r2SCAN+rVV10 predicts that Cd2BaSb2 (P-3m1, no. 164) has an electron DOS mass mde of 0.43 m₀, an effective density of states in the conduction band at 300 K of 7.2e+18 cm⁻³, a CB1–CB2 separation of 0.76 eV, an effective mass of holes of 0.29 m₀, a hole density-of-states effective mass of 0.58 m₀ and an effective DOS Nv (T = 300 K) of 1.1e+19 cm⁻³.
r2SCAN+U shifted to the HSE06 gap predicts that SrMnF4 (Cmcm) has a RI at 589 nm (along a) of 1.48, a nb(589 nm) of 1.47 and a n (E ∥ c, λ = 589 nm) of 1.48.